Crystal	Space group	Case	Method	Remark	Result
InAl₃As₄	P4̄3m	substitutional barium impurity at the indium site (Ba_In), ordered alloy, chemical potentials referenced to the elemental phases	r2SCAN with HSE06 band edges	not checked against measurements	formation energy ΔE_f with the Fermi level at the center of the bandgap 1.28 eV; most stable charge state with the Fermi level at midgap -1 e
single layer of SnS-type SiSe	-	optimized from a polar starting geometry	HSE06 on r2SCAN+rVV10 geometries	not checked against measurements; another form is lower than the polar one	2D electric polarization in the plane of the sheet 597 pC/m; cation effective charge over the full polar displacement 4.3 e
reaction SiH2I2* → SiH2I* + I* on Si-terminated MnP-type RhSi(011) (axes b < a < c) precovered with 4.4 CH2CHCH2 per nm²	-	slab area 1.58 × 10⁻¹⁴ cm² per cell	harmonic transition-state theory on r2SCAN+rVV10//rev-vdW-DF2	the same calculation in rev-vdW-DF2 missed its lab check on clean surfaces' barriers; the layer rearranges into a higher form than its reference, and a lower one may exist; a lower path may have been missed; the saddle is mainly another motion than the bond's breaking	base-10 logarithm of the forward reaction rate constant in s⁻¹ at 200 °C -7.3; base-10 logarithm of the forward reaction rate constant in s⁻¹ at 300 °C -3.9; base-10 logarithm of the forward reaction rate constant in s⁻¹ at 400 °C -1.5; log10 k_b (s⁻¹ per site, unit coverages) at 300 °C -7.9; log₁₀ of the reaction probability per gas-surface collision at 300 °C, without blocking by the layer -16.6
subsurface F migration toward the (110) surface of Nb	-	areal density 1.6 F atoms/nm², from the strongest binding site no more than 2.15 Å below the surface to the strongest one on it	BEEF-vdW on rescaled rev-vdW-DF2 geometries	not checked against measurements	effective barrier for the overall process, ZPE not included 0.23 eV